DFT results

We ran PBEsol on CdGeSn4S3Se3 [P2/m] (remark: doubtful: the cell and its end members may not have kept one structure) and found that its E_mix (ref. Cd2Sn4S3Se3 and Ge2Sn4S3Se3, both P2/m) is 3.710 meV/atom.